DFT results

hexagonal lanthana (P$\bar{3}$m1), O-Zr pair ($\mathrm{O_{i}}$–$\mathrm{Zr_{La}}$), charge 0, spin 1/2, about Cs symmetry by PBEsol on HSE06 geometries (remark: this charge is never the stable one) → net spin on all the La atoms 0.01 electrons, net spin on all the O atoms 0.99 electrons, net spin on all the Zr atoms 0.00 electrons
breaking of the germanium–oxygen bond of Ge(OH)$_{3}$-OSiH$_{3}$, a cluster mimicking the oxide formed from SiGe, by the F⁻ ion in water, no further explicit waters, etchant at 1 mol/L, associative path by PBE0-D3(BJ)/SMD//B3LYP-D4 (remark: this method missed its lab check; the change with temperature is unreliable; with so few waters the barrier may be far off) → log10 of the Eyring rate per bond in s⁻¹ (80 °C, 1 mol/L of etchant) 3.3
P42/nmc tetragonal HfO$_{2}$ containing 9.38% gallium and 9.38% vanadium on the metal sites, stress-free, one quasi-random Hf26Ga3V3O64 cell by r2SCAN+rVV10 (remark: the tetragonal cell is distorted, and is tetragonal only on average) → mean Born effective charge of Ga 3.31 e, mean Born effective charge of Hf 5.26 e, mean Born effective charge of V 5.35 e, mean Born effective charge of O -2.54 e
SiCl$_{3}$I(ads) → SiCl$_{3}$(ads) + I(ads) on NiSi(010) (Ni/Si termination, b < a < c) by harmonic transition-state theory on r2SCAN+rVV10//rev-vdW-DF2 (remark: the same calculation in rev-vdW-DF2 missed its lab check on barriers) → log10 of the forward rate constant in s⁻¹ (200 °C) 9.1, log10 of the forward rate constant in s⁻¹ (300 °C) 9.7, log10 of the forward rate constant in s⁻¹ (400 °C) 10.1, log10 of the backward rate constant in s⁻¹ (300 °C, per site at unit coverages) -4.8, log10 of the reaction probability per collision from the gas (300 °C) -1.4
Mn_Ru substitution at the CSL Σ7 (321)[$\bar{1}$11] symmetric tilt boundary in RuAl (CsCl structure), substituting for Ru 1.4 Å from the boundary plane, one solute atom per 1.00 nm² by DFT (r2SCAN) (remark: not checked against measurements) → segregation energy from a substitutional site in bulk RuAl (negative if bound) -0.15 eV
surface obtained by adding 5.1 S atoms per nm² to bare Mo(100), recoil ejection of S from the surface, kick along the outward normal to the S atom, which has 5 S-Mo bonds to the surface and is outermost, 0.79 nm² cell at 0 K, one trajectory after a recoil of 7.471 eV by r2SCAN molecular dynamics → rise of the S (at 8.13 fs) 0.54 Å, rise of the S (at 17.01 fs) 1.07 Å, rise of the S (at 25.47 fs) 1.51 Å, rise of the S (at 37.99 fs) 2.04 Å, rise of the S (at 54.43 fs) 2.57 Å, rise of the S (at 71.41 fs) 3.01 Å
regular Zn atom (as a self-trapping site) near the interface of amorphous HfO2 on amorphous InGaZn4O7, 4.4 Å into the amorphous InGaZn4O7 from interface 2, at a site bonded to 4 O, Fermi level at the VBM of amorphous InGaZn4O7 by hybrid DFT (HSE06) (remark: one site in one model; not checked against measurements) → formation energy from the neutral site as built (charge 0) 0.00 eV
4H-silicon carbide, Hg-for-Si substitution ($\mathrm{Hg_{Si}}$), 4H polytype, charge -1, spin 1/2, on the hexagonal site of Si, about C1 symmetry, nucleus: Hg with 4 C at 2.15 to 2.22 Å, part of the defect, 2.22 Å from the atom with the most spin by PBEsol on HSE06 geometries → net spin on the atom (in its Voronoi cell) 0.110 electrons
a-SiO$_{2}$ with 4.1 OH/nm², reaction O-H* + O-SiH2Me* → (O)2SiHMe* + H2 (later ligand exchange; following O-H* + SiH3Me → O-SiH2Me* + H2; the grafted Si is bonded to one O of the surface), 1.45 nm² cell by RPBE//r2SCAN+rVV10 (remark: not checked against measurements; one patch of a glass that a learned potential made) → reaction energy (to the separated products) -0.66 eV, reaction energy (to the adsorbed products, before desorption) -0.63 eV, desorption energy of the gaseous product -0.02 eV
interstitial C near the interface of amorphous SiO2 on amorphous InGaZnO4, 1.4 Å into the amorphous InGaZnO4 from interface 2, bonded to 1 Ga + 2 O at charge +2, bonded to 2 O + 1 Zn at charge 0 by TASK (remark: one site in one model; includes a wider rearrangement of the stack; the defect moves or rebonds away from this site; not converged with the cell's size; the same calculation in HSE06 missed its lab check) → effective correlation energy U (charge +1) -1.66 eV
(V_O + N) complex near the interface of an amorphous Al$_{2}$O$_{3}$ layer on ZnO(11$\bar{2}$0), 0.5 Å into the ZnO from interface 1 by hybrid DFT (HSE06) (remark: one site in one model; this method missed its lab check) → isotropic N-14 hyperfine coupling of the atom with the most spin (charge state +3) 18.1 MHz
pristine aluminum (111) substrate, Mo atom (bonded to 5 Cl, and to Al of the surface) of intact adsorbed MoCl5, coverage 0.91 per nm² by r2SCAN on r2SCAN+rVV10 geometries (remark: may be in another magnetic state) → Bader charge of Mo (ground state) 1.30 e, Bader charge of Mo (with the core hole, counting its charge) 0.98 e, local spin moment of Mo (ground state) -0.01 μB, local spin moment of Mo (with the core hole) 1.62 μB, adsorbate's gain of Bader electrons with the core hole (which overstates the charge transfer) 1.15